## LiLu$_2$O$_3$H (space group Immm, No. 71)
DFT (r2SCAN) results
atomic volume: 9.7 Å³ per atom

## CsCuSe (space group P2$_1$/m, No. 11)
hybrid DFT (HSE06) results
atomic volume: 37.8 Å³ per atom